Compound & Space group & Case & Method & Remark & Result \\
\hline
Ca$_{2}$Ag$_{6}$Zn intermetallic & P$\bar{3}$m1, No. 164 & substitutional Ni on the Ag site ($\mathrm{Ni_{Ag}}$), 1/18 substitution & r²SCAN+rVV10 & doubtful: it includes the strain energy of another functional's geometry & substitution energy 0.54 eV \\
FNSr$_{2}$ & Fd$\bar{3}$m, No. 227 & - & HSE06 & - & electron effective mass 0.37 m_e \\
LaCuGa intermetallic & P31m, No. 157 & neutral missing Ga atom ($\mathrm{v_{Ga}}$), calculated in a cell of 27 atoms & r²SCAN & - & mean outward shift of the defect site's first shell of neighbours 0.154 Å; largest shift of a host atom 0.286 Å \\
Sc4BiSb2 & I-42d & neutral Bi vacancy, 28-atom cell & PBEsol & - & density of states within about 0.4 eV of the Fermi level 1.079 states/eV per atom \\
cesium potassium rhodium fluoride (Cs$_{2}$KRhF$_{6}$) & Fm$\bar{3}$m, No. 225 & (110) facet, 6.4 Å thick film & r²SCAN & - & surface energy 0.39 J/m2 \\
PtSeTe & C2/m & - & r²SCAN+D3(BJ) & - & lattice constant a 12.46 Å; lattice constant b 3.895 Å; lattice constant c 12.41 Å \\
ordered Cd$_{0.4}$Hg$_{0.6}$S$_{0.2}$Te$_{0.8}$ & Cm, No. 8 & neutral missing Hg atom ($\mathrm{v_{Hg}}$) (site 3 of 3), 30-atom cell, chemical potentials of the pure elements & r²SCAN & - & formation energy 1.55 eV \\
NaCl-type NpSe (001) & - & 11.4 Å thick film & MACE-MPA-0 (machine-learned potential) & - & surface energy 0.70 J/m2 \\
Ba$_{2}$SrZn intermetallic & P4/mmm, No. 123 & neutral Zn interstitial ($\mathrm{Zn_{i}}$), 32-atom cell, chemical potentials of the pure elements & r²SCAN+SOC & doubtful: it includes the strain energy of another functional's geometry & formation energy -0.10 eV \\
OPRuY & P4/nmm, No. 129 & neutral Ru-on-Y antisite defect ($\mathrm{Ru_{Y}}$), calculated in a cell of 32 atoms & HSE06 & doubtful: the run may have ended in a false, metastable or unconverged electronic or spin state & density of states within about 0.4 eV of the Fermi level 0.208 states/eV per atom \\
strontium ruthenium iron oxide (Sr$_{4}$RuFeO$_{8}$) & Cmmm, No. 65 & neutral H interstitial defect ($\mathrm{H_{i}}$), calculated in a cell of 28 atoms & LDA & - & density of states within about 0.4 eV of the Fermi level 0.362 states/eV per atom; spin polarisation near the Fermi level -25.62 %; net spin moment of the cell 13.62 μB; largest spin moment on one atom 3.634 μB \\
Co$_{4}$Cu intermetallic & P$\bar{6}$m2, No. 187 & - & HSE06 & doubtful: the run may have ended in a false, metastable or unconverged electronic or spin state & formation energy 0.01 eV/atom \\